Simulation summary

| crystal | symmetry | theory | result |
|---|---|---|---|
| YCo2Sb2 | P4/nmm, #129 | r²SCAN | mean interband ε2 from 800 to 2500 nm 23 |
| La8Ag2Zn | C2/m, #12 | r²SCAN | reflectance (450 nm) 64 %; reflectance (550 nm) 68 %; reflectance (633 nm) 69 %; reflectance (650 nm) 68 % |
| AuO | P21/c, #14 | r2SCAN+rVV10 | hole mass (along [10−1]) 0.38 m_e; hole mass (along b) 0.68 m_e; hole mass (at 27° from the normal to the bc plane) 3.2 m_e |
| VCrPd | P4/nmm, #129 | r²SCAN | field gradient Vzz (V) 0.53 ×10²¹ V/m²; field gradient's asymmetry (V) 0.00; quadrupole coupling size (V) 0.671 MHz; highest NQR line (V) 0.144 MHz; field gradient Vzz (Cr) -0.09 ×10²¹ V/m²; field gradient's asymmetry (Cr) 0.00 |